formula, symmetry, functional, plasma energy of the free electrons [eV]
YCoSi₂, Cmcm, "r²SCAN, from the optical spectrum", 4.70